Computed values

* surface-bound CH2CHC on PtSi (011) in the b < a < c axis setting, Si-terminated: rev-vdW-DF2 net charge of the adsorbed species by Bader analysis -1.36 e, adsorption-induced work function change at a coverage of one adsorbate per 1.58 nm² -0.32 eV, largest harmonic frequency of the adsorbed species 3009 cm-1
* OH-terminated m-ZrO2(-111) (4.5 bridging OH nm⁻²), surface Zr atom (bonded to 6 O, and to S of the adsorbate; 1.2 Å below the adsorbate-free surface's top heavy atom) beside reacted MeSH (split into CH3S (on Zr) and H (on O)), 0.75 nm⁻² coverage: PBEsol ΔSCF on r²SCAN+rVV10 geometries (remark: its lab check passed, but had no case like this; other products may be lower; less sure for a transition metal in a compound) EB(Zr 3d5/2) − EB(substrate Zr 3d5/2) -0.07 eV
* self-diffusion of Al along the fcc Al Σ9[1-10](221) STGB: r2SCAN meta-GGA (remark: this method missed its lab check) Arrhenius activation energy for diffusion along [1-10], including any point-defect formation term 0.88 eV, Arrhenius activation energy for diffusion along [11-4], including any point-defect formation term 0.88 eV, activation energy in the easiest direction minus the bulk value -0.63 eV
* gaseous TiEtCl2, name: dichloro(ethyl)titanium: ωB97X-D3(BJ) Hirshfeld atomic charge of Ti 0.44 e, Hirshfeld charge of the ethyl ligand -0.01 e, Hirshfeld charge q(Cl) per atom -0.21 e, spin population (Hirshfeld) of the titanium atom 0.95, Hirshfeld spin population of the C2H5 ligand 0.04, Hirshfeld spin population on each Cl atom 0.00
* H-containing amorphous SiBCN (8 at.% H, simulated as Si28B24N54C8H10), reaction Si-N + NH3 → Si-NH2 + H-N of one molecule with one Si-N bond, at one 1.74 Å bond picked as typical, with the attacked Si bonded to 4 N, and the leaving N to 1 B and 2 Si at angles of 116° and 121° to the bond, in the product: r²SCAN+rVV10 (remark: the glass is a bond-switching model; other bonds change too; the attacked bond doesn't fully break) Bader charge on the attacked Si atom 3.10 e, Bader charge q(N) of the leaving atom -2.08 e, AIM charge on the nitrogen atom from the reactant molecule -1.57 e, net Bader charge on the transferring H 0.48 e
* amorphous Al2O3 film surface with an areal OH density of 7.2/nm², WCl5 adsorbed on a full inhibitor layer of acetylacetone (enol) (bound by Hacac + OH* → C5H7O2* + H2O; 3.6 per nm²), less one molecule per cell,, supercell area of 1.11 nm²: transition-state theory on r²SCAN+rVV10 (remark: not checked against measurements; one patch of a glass that a learned potential made; the slab has a lower form; with estimated vibrations) kB T² d ln k_des/dT for molecular desorption at 400 °C 1.13 eV, log10(A_des / s⁻¹) for molecular desorption at 400 °C 18.1, base-10 logarithm of the rate constant for desorption of the intact molecule in s⁻¹ at 250 °C 7.1, base-10 logarithm of the rate constant for desorption of the intact molecule in s⁻¹ at 400 °C 9.6, base-10 logarithm of the rate constant for desorption of the intact molecule in s⁻¹ at 550 °C 11.1
* the gas-phase dissociative ionization e⁻ + Ni(CO)3(NH3) → Ni(CO)3⁺ + NH3 + 2 e⁻: B2GP-PLYP-D3(BJ)//ωB97X-D3(BJ) (remark: not checked against measurements; the double hybrid and the other functionals disagree) thermodynamic threshold energy at 0 K 10.60 eV
* anatase polymorph of TiO2 with 1 Al and 1 V incorporated substitutionally at Ti sites for every 8 formula units, lowest-energy config. found, stress σ = 0, s.g. P2, ideal anatase axes a ≤ b: PBEsol on r²SCAN+rVV10 geometries (remark: this method missed its lab check) optical dielectric constant along the a axis 6.68, electronic dielectric constant ε∞ along b 6.68, ε∞ (E ∥ c) 6.37
* LuSi [Cmcm], interstitial Lu: r2SCAN meta-GGA (remark: this method missed its lab check on diffusion in compounds; its lowest form is Lu on Si's site plus Si interstitial) migration energy along the c axis 1.29 eV, activation energy for diffusion along c (formation + migration), stoichiometric crystal at 300 °C 7.96 eV, Em (∥ c) from the lowest metastable minimum on the path 1.18 eV
* amorphous In-Ga-Zn oxide (In:Ga:Zn = 2:1:3), In atom (with a share of the trapped electrons; neighbours O at 2.12, 2.12, 2.17 and 2.21 Å; nearest metal Ga at 2.83 Å; 1.94 Å from the defect) at an O vacancy (charge 0; the missing O was bonded to 1 In, 2 Ga and 1 Zn; nearest metals Ga at 1.5 Å, In at 1.9 Å, Zn at 2.0 Å, Ga at 2.4 Å and In at 3.2 Å): LAK on r²SCAN geometries (remark: such values missed their lab check, which had only other elements; a learned potential made the glass) ¹¹⁵In quadrupole coupling C_Q (eQV_zz/h) 187 MHz, electric-field-gradient (EFG) asymmetry η 0.41
* FSG (SiOF) with 7 at.% F (modeled as Si36F8O68), reaction Si-O + NH3 → Si-NH2 + H-O of one molecule with one Si-O bond, single typical site: bond length 1.62 Å, Si under attack with 4 O neighbors, departing O with 2 Si neighbors and a bond angle of 142°: rev-vdW-DF2 on r²SCAN+rVV10 geometries (remark: not checked against measurements; the glass is a bond-switching model; other bonds change too) initial-state energy (molecule next to the bond) referenced to the free gas and the bare glass -0.26 eV
* the aqueous oxidation of the Ge-Si bond of Ge(GeH3)2(OH)-SiH3 (a cluster model of SiGe) by peracetic acid, 3 further explicit waters, etchant at 1 mol/L, multistep oxidation: ωB97M-V/SMD//B3LYP-D4 (remark: this method missed its lab check; the vibrations don't confirm a saddle) ΔE_elec of TS1 (Si-O formation) vs. separated reactants 6.9 kJ/mol
* TiN(111) slab capped by a complete O plane in place of the next N plane, with one O–H bond per three capping O atoms, surface Ti atom (bonded to 3 O, and to Cl of the adsorbate; 0.6 Å above the adsorbate-free surface's top heavy atom) beside adsorbed atomic Cl, 1.08 nm⁻² coverage: PBEsol ΔSCF on r²SCAN+rVV10 geometries (remark: its lab check passed, but had no case like this; an idealized termination; its calibration, in a metal, may not carry over; a bond of the surface opens) Ti 2p3/2 BE (vs. EF, one-point calibration to experiment) 455.65 eV
* Cu(111)-adsorbed Si(CH3)3(OC(CF3)(CHC(CF3)(O))): rev-vdW-DF2 minimum adsorbate–surface C–Cu distance 2.08 angstrom, minimum adsorbate–surface O–Cu distance 2.10 angstrom, maximum C-Si bond length within the adsorbate 1.87 angstrom, intramolecular Si–O bond length of the adsorbed species 1.73 angstrom, maximum O-C bond length within the adsorbate 1.42 angstrom, largest C-C bond length inside the adsorbate 1.53 angstrom
* the gas-phase silylation AlCl3 + SiHCl3 → Al(SiCl3)Cl2 + HCl: ωB97X-D3(BJ) reacting Al-Cl bond length in reactant 1 2.07 angstrom, Al–Cl Mayer bond order in the first reactant (reacting bond) 1.27, Hirshfeld stockholder charge of the first reactant's aluminum atom 0.54 e, r(H-Si) for the reacting bond of reactant 2 1.47 angstrom, Mayer bond order in reactant 2 of the H–Si bond involved in the reaction 0.94
* SnO2 (P42/mnm) with W on 4.17% of the Sn sites (1.1×10²¹ cm⁻³), periodic array of neutral dopants, at the undoped r2SCAN lattice, no spin-orbit coupling: r2SCAN meta-GGA (remark: not checked against measurements; dopant states pin the Fermi level, so the carrier count is an estimate) atom-projected weight of W at the conduction band edge EC 6.1 %, exchange splitting of the conduction band minimum (minority minus majority spin) -0.028 eV
* reaction Ru(EtCp)(dmpd)* + H* → Ru(EtCp)* + Hdmpd* on Ru(10-11), Hdmpd: 2,4-dimethyl-1,3-pentadiene, dmpd: 2,4-dimethylpentadienyl: RPBE//rev-vdW-DF2 (remark: the path may rise further; only an estimate, as no saddle converged) energy barrier measured from the isolated adsorbed reactants 0.95 eV
* lutetium-doped ZrO2 in the polar Pca2_1 phase, Lu on 6.25% of cation sites with compensating V_O on 1.56% of O sites, (111)-oriented film, ε = -2% (biaxial), one Zr30Lu2O63 special quasirandom structure, monodomain, x1 along the long cell axis, x3 along P referenced to fluorite: r2SCAN meta-GGA (remark: not checked against measurements) e33 -1.63 C/m2, e31 -0.94 C/m2, e32 -1.83 C/m2, e15 -0.11 C/m2, e24 0.78 C/m2
* Si(100)-(2×1):H with one H per dimer atom, reaction Mo(PhEt)2 → Mo(PhEt)* + PhEt (with further changes of bonds; Mo(PhEt)2 = bis(ethylbenzene)molybdenum), supercell area of 1.18 nm²: rev-vdW-DF2//r²SCAN+rVV10 (remark: r2SCAN+rVV10 missed its lab check on barriers; a lower path may exist; an electron probably moves on adsorption; crowded by its periodic images; from a constrained structure, not a true saddle) activation barrier from the adsorbed state 2.12 eV
* GaInZnO4 [R3m], Ba substitutional on Zn (Ba_Zn): HSE06 hybrid DFT (remark: this charge state isn't settled) minimum Ba–O interatomic distance in charge state 0 2.32 angstrom, Ba off-site displacement, q = 0 0.25 angstrom
* W in place of one N atom in the top plane of the N-terminated ε-TaN(10-11) surface, off-site relaxation of W: rev-vdW-DF2 (remark: this method missed its lab check on pure metals) substitution energy (W taken from solid W, N returned to gaseous NH3 minus 3/2 H2) 4.65 eV
* near-interfacial N-centered dangling bond (back-bond atoms: 2 Si) in a nitrided-SiO2-on-Si(001) structure, within non-crystalline SiO2, 2.0 Å from interface no. 2: HSE06 hybrid DFT (remark: one site in one model) spin-only total magnetic moment of the supercell, charge state -1 0.00 μB, shortest bond distance from the N atom, to a neighbouring Si, charge state -1 1.624 angstrom, net atomic charge on the N atom from IAO population analysis, charge state -1 -1.23 e
* gas-phase protolysis Ru(EtCp)(dmpd) + HCOOH → Ru(EtCp)(HCOO) + Hdmpd, Hdmpd: 2,4-dimethyl-1,3-pentadiene, dmpd: 2,4-dimethylpentadienyl: ωB97M-V//ωB97X-D3(BJ) Eckart-barrier tunneling enhancement factor at the highest saddle point at 100 °C 1, Eckart-barrier tunneling enhancement factor at the highest saddle point at 200 °C 1, Eckart-barrier tunneling enhancement factor at the highest saddle point at 300 °C 1, Eckart-barrier tunneling enhancement factor at the highest saddle point at 400 °C 1
* AlIr [Pm-3m], O atoms dispersed at random in the lattice interstices, concentration of 11.8 per 100 host sites, no thermal vibrations, isotropic average: PBEsol + Kubo-Greenwood (remark: not checked against measurements; spin-orbit coupling, which is left out, would probably raise it; a cell changed shape, which a film might not allow; not fully relaxed) residual resistivity ρ0 225 μΩ-cm, ρ_res/c (c = defect concentration) 19 μΩ cm per % of sites